DFT results

chalcopyrite silver gallium diselenide (I-42d), temperature: 300 | HSE06 | lattice thermal conductivity in its best direction at 300 K by the Boltzmann equation in HSE06 1.24 W/(m K) | mean lattice thermal conductivity with one isotope of each element at 300 K by the Boltzmann equation in HSE06 1.22 W/(m K) | share of the heat-carrying phonons' scattering that is by four-phonon collisions at 300 K by the Boltzmann equation in HSE06 26.0 % | free path beyond which half of the heat is carried at 300 K by the Boltzmann equation in HSE06 31.7 nm | lattice thermal conductivity along a at 300 K by the Boltzmann equation in HSE06 1.24 W/(m K) | lattice thermal conductivity along b at 300 K by the Boltzmann equation in HSE06 1.24 W/(m K); vs experiment: thermal conductivity = 1.1 W/(m K) (single crystal, in the basal plane)
Ca2Sc2Pb2O (I4/mmm) | Boltzmann equation in the hybrid HSE06 (remark: without scattering by electrons; metallic, and in good metals electrons carry most of the heat; the lattice part leaves out scattering by electrons, so may be too high) | ratio of the best direction's lattice thermal conductivity to the worst's at 300 K by the Boltzmann equation in HSE06 2.68 | lattice thermal conductivity in its worst direction at 300 K by the Boltzmann equation in HSE06 1.88 W/(m K) | mean lattice thermal conductivity at 300 K by the Boltzmann equation in HSE06 3.97 W/(m K)